DFT results

Compound  Symmetry  Method  Remark  Energy of mixing ΔE_mix (reference states: ZnHfO₃ and MgHfO₃, both in space group R3c) [meV per atom]
MgZnHf2O6  R3  PW91  doubtful: it includes the strain energy of another functional's geometry  0.763